First-principles data

PbCsI₂Br (No. 123) by revPBE+D3 (remark: doubtful) -> energy relative to the Pmmm phase -37.15 meV/atom